Computed values

crystal & case & theory & remark & d_7,8 (cation layers numbered from the P+ surface) [angstrom] \\
\hline
substrate-free ZrO2 film with a thickness of 8 cation layers, cut parallel to the (111) plane of the polar Pca21 crystal & polar axis c, with 4 H2O taken up on each face and 1 × (H⁺ taken off on the positive face and H⁺ added on the negative face) per 46 Å² cell & r2SCAN+rVV10 & not checked against measurements & 2.956 \\
substrate-free HfO2 film with a thickness of 8 cation layers, cut parallel to the (101) plane of the polar Pca21 crystal & polar axis c, at +3% biaxial strain, bare & r2SCAN+rVV10 & not checked against measurements; it may have no barrier to the lower form; only metastable & 1.631 \\